Formula  Case  Method  Remark  Result
HfO2(-111) (monoclinic, clean surface)  Cl atom (bonded to 2 Hf of the surface) of reacted SiMe2Cl2 (split into C2H6ClSi (on Hf and O) and Cl (on Hf)), coverage 0.76 per nm²  r2SCAN on r2SCAN+rVV10 geometries  other products may be lower  ground-state QTAIM charge of Cl -0.73 e; atoms-in-molecules (AIM) charge on Cl with the core vacancy present and its charge counted 0.01 e; number of electrons gained by the adsorbate on core-hole formation from Bader analysis, which overestimates the charge transfer 0.22
pristine AlN (10-10) facet  Cl atom (bonded to Ta, and to Al of the surface; one of 4 alike) of intact adsorbed TaCl5, coverage 1.08 per nm²  r2SCAN on r2SCAN+rVV10 geometries  partly dissociated, with a bond stretched by over 18%; at best metastable, as a reacted form is lower  ground-state QTAIM charge of Cl -0.72 e; atoms-in-molecules (AIM) charge on Cl with the core vacancy present and its charge counted -0.03 e; number of electrons gained by the adsorbate on core-hole formation from Bader analysis, which overestimates the charge transfer 0.22; range of initial-state Cl 2p3/2 core-level shifts among like atoms (max − min) 0.08 eV